r²SCAN+rVV10//rev-vdW-DF2 run on reaction Ru(C2H5)Cp(CO)2* → Ru(C2H5)(CO)2* + (Cp)* on Ru(0001) precovered with 3.8 NH per nm², simulation cell of 1.59 nm² in the surface plane (remark: the same calculation in rev-vdW-DF2 missed its lab check on clean surfaces' barriers; DFT didn't follow the whole path; the clean surface's value is doubtful; it binds differently on the clean surface) finished: change in transition-state energy from the clean surface, with both energies relative to the gas = 0.56 eV
r²SCAN+rVV10//rev-vdW-DF2 run on the reaction CH3CH2OH* → CH3CH2O* + H* on Rh(111) precovered with 1.9 (Cp) per nm², 1.57 nm² cell (remark: the same calculation in rev-vdW-DF2 missed its lab check on clean surfaces' barriers; the slab's lower magnetic state isn't used; it binds differently on the clean surface; the clean surface's cell may differ in width) finished: change in transition-state energy from the clean surface, with both energies relative to the gas = -0.04 eV
rev-vdW-DF2 run on the reaction SiCl4* → SiCl3* + Cl* on Co/Si-terminated CoSi(100) precovered with 3.4 CH2CHCH2 per nm², 1.17 nm² cell (remark: this method missed its lab check on clean surfaces' barriers; the layer rearranges into a higher form than its reference, and a lower one may exist; it binds differently on the clean surface) finished: change in transition-state energy from the clean surface, with both energies relative to the gas = 0.68 eV
rev-vdW-DF2 run on Pt(CH2CHCH2)2* scission to Pt(CH2CHCH2)(CH2CHCH)* + H* on Si-terminated PtSi (011) (axis convention b < a < c) precovered by 17.7 Pt nm⁻², simulation cell of 1.58 nm² in the surface plane (remark: this method missed its lab check on clean surfaces' barriers; DFT didn't follow the whole path; it binds differently on the clean surface) finished: change in transition-state energy from the clean surface, with both energies relative to the gas = 0.87 eV